Calculated properties

binary-encounter-Bethe (BEB) theory on G0W0 levels//ωB97X-D3(BJ) gives gaseous SiF (name: fluorosilylidyne radical) (remark: not checked against measurements) an electron energy at the peak of the ionisation cross section of 69 eV.
r²SCAN+rVV10 on rescaled PBEsol geometries gives a kink in the step along [011] on the (100) surface of Co in Fm-3m (unreconstructed, from the vicinal (11 -2 1) surface with kinks 7.3 Å apart and terraces 9.0 Å wide) (remark: this method missed its lab check) a formation energy per kink of 242 meV, an inverse linear density of thermal kinks estimated at 25 °C with no kink–kink interaction of 1500 nm, an inverse linear density of thermal kinks estimated at 200 °C with no kink–kink interaction of 47 nm and an inverse linear density of thermal kinks estimated at 400 °C with no kink–kink interaction of 8.2 nm.
r²SCAN+rVV10 gives one Cs atom on free-standing monolayer InSe with one Se vacancy in the upper face (where it lands from below) (remark: this method missed its lab check) a z coordinate relative to the sheet's mid-plane of -5.35 Å.
r²SCAN+rVV10 predicts that a surface O atom (bonded to In, and to Ti of the adsorbate; 0.6 Å above the adsorbate-free surface's top heavy atom) beside the adsorbed product of the step O-H* + Ti(OiPr)4 → O-Ti(OiPr)3* + iPrOH on hydroxylated (111) surface of bixbyite-type In$_{2}$O$_{3}$ with a bridging OH coverage of 3.4 nm⁻² (coverage 0.56 per nm²) (remark: the product may have lower forms) has an O-In bond distance of 2.13 Å and an O–Ti(ads) bond length of 1.70 Å.
r²SCAN+rVV10 predicts that an NbOI2-type monolayer of TaOF2 (relaxed from a polar start) (remark: not checked against measurements; it has no polar well; another form is lower than the polar one) has a thickness between the outermost atomic planes of 3.19 Å.
CCSD(T)//ωB97X-D3(BJ) gives the gas-phase conversion of BCl$_{3}$ to BCl$_{2}$OCH$_{2}$CH$_{3}$ via protonolysis by CH$_{3}$CH$_{2}$OH with release of HCl an enthalpy change of the reaction at 298 K of -71.5 kJ mol⁻¹.
PBEsol on HSE06 geometries predicts that a vanadium substitutional on Ga in ZB GaAs (charge -1, spin 3/2, about C3v symmetry, nucleus: V with 4 As at 2.50 to 2.51 Å, part of the defect and with the most spin) has a Voronoi spin population of the atom of 2.504 electrons.
PBEsol (partly with r²SCAN force constants) + T-matrix and Boltzmann transport gives the $\mathrm{Cu_{Ga}}$ defect in corundum-type Ga$_{2}$O$_{3}$ (neutral, 2 unpaired electrons, 1e20 defects/cm³) (remark: the same calculation in r2SCAN missed its lab check; leaves out scattering by the defect's spin or reorientation) an average phonon-defect relaxation rate 1/τ at 1.5 THz, mass mismatch only of 0.0023 ns⁻¹, an average phonon-defect relaxation rate 1/τ at 2 THz, mass mismatch only of 0.0080 ns⁻¹, an average phonon-defect relaxation rate 1/τ at 3 THz, mass mismatch only of 0.062 ns⁻¹, an average phonon-defect relaxation rate 1/τ at 4 THz, mass mismatch only of 0.47 ns⁻¹, an average phonon-defect relaxation rate 1/τ at 6 THz, mass mismatch only of 0.86 ns⁻¹ and an average phonon-defect relaxation rate 1/τ at 8 THz, mass mismatch only of 1.1 ns⁻¹.